Calculations on rhombohedral IrSr₂Si in R3m, rhombohedral with r²SCAN+rVV10 yield a mass density of 5.30 g/cc, an E_hull (compound itself excluded from the hull) of 14 meV atom⁻¹, a cohesive energy Ec of 4.64 eV per atom and an electronic DOS g(EF) of 0.81 per eV per atom. With DFT (r2SCAN), we obtain for orthorhombic AlGaMgO₄ in Imma, orthorhombic a mass density of 4.43 g/cc, an E_hull (compound itself excluded from the hull) of 35 meV atom⁻¹ and a cohesive energy Ec of 5.58 eV per atom. Calculations on orthorhombic Ti₄FeGe₃O₁₆ in Pmmm, orthorhombic with r²SCAN+U yield a mass density of 4.99 g/cc, an E_hull (compound itself excluded from the hull) of 46 meV atom⁻¹ and an electronic DOS g(EF) of 0.09 per eV per atom. Calculations on tetragonal Al₃Ga₂Cs₅Te₁₀ in I4/mcm, tetragonal with r²SCAN+rVV10 yield a mass density of 4.91 g/cc, an E_hull (compound itself excluded from the hull) of 26 meV atom⁻¹ and a cohesive energy Ec of 3.24 eV per atom. Calculations on KTi6Nb3Pb3Sn2 in C2/m with r²SCAN+rVV10 yield a mass density of 7.48 g/cc, an E_hull (compound itself excluded from the hull) of 45 meV atom⁻¹, a cohesive energy Ec of 4.72 eV per atom and an electronic DOS g(EF) of 0.89 per eV per atom. With r²SCAN+rVV10, we obtain for monoclinic AlMg₂Ac₅Si₂N₁₀ in P2₁/m, monoclinic a mass density of 7.95 g/cc, an E_hull (compound itself excluded from the hull) of 15 meV atom⁻¹ and a cohesive energy Ec of 5.65 eV per atom. Calculations on orthorhombic Co₄Ni₈Na₃KO₁₆ in Cmmm, orthorhombic with r²SCAN+U+rVV10 yield a mass density of 5.96 g/cc and an E_hull (compound itself excluded from the hull) of 43 meV atom⁻¹. With DFT (r2SCAN), we obtain for monoclinic CuLuSe₂ in P2/m, monoclinic a mass density of 7.39 g/cc, an E_hull (compound itself excluded from the hull) of 14 meV atom⁻¹ and a cohesive energy Ec of 4.67 eV per atom. Experimentally, CuLuSe2 (trigonal, P-3) has a density of 7.35 g/cm³ (X-ray). With rev-vdW-DF2, we obtain for hexagonal As₁₅NF₈₀ in P6̄m2, hexagonal a mass density of 3.06 g/cc and an E_hull (compound itself excluded from the hull) of 8 meV atom⁻¹. With DFT (r2SCAN), we obtain for tetragonal HfPb₃O₈ in P4̄2₁m, tetragonal a mass density of 9.39 g/cc and a cohesive energy Ec of 4.77 eV per atom. Calculations on rhombohedral Sn₂MgCaN₄ in R3̄m, rhombohedral with r²SCAN+rVV10 yield a mass density of 6.17 g/cc, an E_hull (compound itself excluded from the hull) of 34 meV atom⁻¹ and a cohesive energy Ec of 4.36 eV per atom. With DFT (r2SCAN), we obtain for LiBa2Y2Os6Si6 in I4/mmm a mass density of 8.21 g/cc, a cohesive energy Ec of 5.95 eV per atom and an electronic DOS g(EF) of 0.41 per eV per atom. Calculations on rhombohedral Au₂Cu₃Y in R3m, rhombohedral with DFT (r2SCAN) yield a mass density of 11.72 g/cc, an E_hull (compound itself excluded from the hull) of 48 meV atom⁻¹, a cohesive energy Ec of 4.19 eV per atom and an electronic DOS g(EF) of 0.45 per eV per atom. Calculations on trigonal BiSrSbO₆ in P312, trigonal with r²SCAN+rVV10 yield a mass density of 6.30 g/cc, an E_hull (compound itself excluded from the hull) of 27 meV atom⁻¹ and a cohesive energy Ec of 4.55 eV per atom. With DFT (r2SCAN), we obtain for Pd5Pt3As16 in R-3 a mass density of 8.81 g/cc, an E_hull (compound itself excluded from the hull) of 0 meV atom⁻¹, a cohesive energy Ec of 3.90 eV per atom and an electronic DOS g(EF) of 0.05 per eV per atom. With r²SCAN+U, we obtain for Mo7Si15BAsO48 in P1 a mass density of 3.75 g/cc and an E_hull (compound itself excluded from the hull) of 98 meV atom⁻¹.